Computed values

- discandium trisulfide (Fddd, no. 70): HSE06 hybrid DFT calculated least direct gap 2.02 eV [experiment: band gap 2.8 eV]
- MgSn18S41 (P1): r²SCAN+rVV10 energy of formation -0.5 eV per atom
- CuBeSCl (R3m): r2SCAN meta-GGA density 3.55 g/cm³, energy above competing phases 107 meV/atom, cohesive energy 3.89 eV/atom
- gallium aluminum molybdenum telluride GaAl2MoTe6 (C2, no. 5): r²SCAN+rVV10 density 5.32 g/cm³, energy above competing phases 73 meV/atom, cohesive energy 3.52 eV/atom
- barium ruthenium oxide BaRu2O5 (P-6m2, no. 187): r2SCAN meta-GGA (remark: the magnetic order is undecided) largest atomic moment 1.22 μB, magnetisation 0.04 T, size of the spin polarisation at Fermi level 12 %, lead of parallel spins over the best other order -3 meV per magnetic atom
- Ti2In intermetallic (P6_3/mmc, no. 194): DFT (PBEsol) net moment 0.0 μB per atom
- Fe2AlSi (P21): r2SCAN meta-GGA largest atomic moment 1.88 μB, magnetisation 0.80 T, size of the spin polarisation at Fermi level 54 %, lead of parallel spins over the best other order 50 meV per magnetic atom
- Cs2Hg2TeS2 (Amm2, no. 38): HSE06 hybrid DFT calculated band gap 2.8 eV